First-principles data

We ran PBEsol on polar orthorhombic (Pca21) Hf0.5Zr0.5O2 with Al on 3.12% of the cation sites and Ta on 3.12% of the cation sites (stress-free, one quasi-random Hf15Zr15AlTaO64 cell, lowest unconstrained path found for polarization reversal in 32 formula units) (remark: not checked against measurements) and found that its activation barrier for ferroelectric switching is 40.1 meV per formula unit.
When polar orthorhombic (Pca21) HfO2 with Nb on 3.12% of the cation sites and N on 1.56% of the anion sites (stress-free, one quasi-random Hf31NbO63N cell, uniform polarization reversal through the tetragonal structure) is calculated with PBEsol (remark: not checked against measurements), the activation barrier for ferroelectric switching is 82.8 meV per formula unit, the energy of the switched state relative to the initial state, with the dopant sites unchanged is -1.3 meV per formula unit and the half of the polarisation reversal 2P_s along the c-axis is 54.3 μC cm⁻².
When polar o-ZrO2 co-doped with cation-site Sc (12.5%) and anion-site F (6.25%) (fully relaxed at zero stress, one Zr28Sc4O60F4 special quasirandom structure, uniform switching path that exchanges the polar and spacer layers) is calculated with r²SCAN+rVV10 (remark: not checked against measurements), the activation barrier for ferroelectric switching is 77.6 meV per formula unit, the energy of the switched state relative to the initial state, with the dopant sites unchanged is 57.7 meV per formula unit and the half of the polarisation reversal 2P_s along the c-axis is 49.9 μC cm⁻².
We ran HSE06 on r²SCAN+rVV10 geometries on HfO2 (polar orthorhombic Pca2₁) doped with Al on 6.25% of the cation sublattice and charge-balanced by vacancies on 1.56% of O sites ((001) film, biaxial strain ε = 0%, one Hf30Al2O63 quasirandom cell, lowest-lying unconstrained +P to −P path found, 32 f.u.) (remark: not checked against measurements) and found that its activation barrier for ferroelectric switching is 26.7 meV per formula unit.